Simulation summary

When Sb2S3 (R-3m) is calculated with r2SCAN+D4, the E_f is -0.24 eV/atom. Experiment gives Sb2S3 (amorphous) a formation enthalpy of -35.2 kcal/mol (298 K, orange form).
When MgP2 (#33) is calculated with r2SCAN meta-GGA, the E_f is -0.48 eV/atom.
We ran HSE06 hybrid DFT on NdCsTe2 (#166) and found that its E_f is -1.64 eV/atom.
We ran r2SCAN meta-GGA on NiMo4C2 (#139) and found that its E_f is 0.08 eV/atom.
When half-Heusler NiZrGe is calculated with r2SCAN+rVV10, the E_f is -0.87 eV/atom.
We ran r2SCAN+rVV10 on GeSe (#62) and found that its E_f is -0.24 eV/atom.
We ran HSE06 hybrid DFT on AgCuBeGeTe4 (I-4) and found that its E_f is -0.26 eV/atom.
When Ga2TlLi3O6 (#26) is calculated with r2SCAN+rVV10, the E_f is -1.90 eV/atom.
When ScMgNaGe2Se6 (#149) is calculated with r2SCAN+rVV10, the E_f is -1.06 eV/atom.
We ran HSEsol on BeB12H12 (#15) and found that its E_f is -0.21 eV/atom.
When Cu4PdCa (#216) is calculated with r2SCAN meta-GGA, the E_f is -0.21 eV/atom.
We ran r2SCAN+rVV10 on Ga2HgS3Br2 (#38) and found that its E_f is -0.71 eV/atom.
When Hg2Ta3Zr2C4 (#164) is calculated with r2SCAN meta-GGA, the E_f is -0.65 eV/atom.
When Cu3NaO4 (#223) is calculated with r2SCAN+U, the E_f is -0.91 eV/atom.
We ran r2SCAN+rVV10 on Ta10B10Sb (#65) and found that its E_f is -0.74 eV/atom.
We ran r2SCAN meta-GGA on Ba3Mg2Sc2As2O5 (I4/mmm) and found that its E_f is -2.65 eV/atom.
We ran r2SCAN meta-GGA on SmOI (#129) and found that its E_f is -3.00 eV/atom.
When WLaCaLiO6 (#2) is calculated with r2SCAN meta-GGA, the E_f is -3.00 eV/atom.
When Bi3Pt3K2 (#193) is calculated with DFT (PBEsol), the E_f is 0.04 eV/atom.
We ran r2SCAN+rVV10 on IrSbS (#29) and found that its E_f is -0.60 eV/atom.
We ran r2SCAN meta-GGA on LuBi3O6 (I-42m) and found that its E_f is -1.91 eV/atom.
We ran r2SCAN meta-GGA on Zr3Ba8Sb4O24 (#221) and found that its E_f is -2.85 eV/atom.
We ran r2SCAN meta-GGA on AlMg8Sc3 (#164) and found that its E_f is -0.08 eV/atom.
We ran r2SCAN meta-GGA on Mn2Ni5O8 (#71) and found that its E_f is -1.45 eV/atom.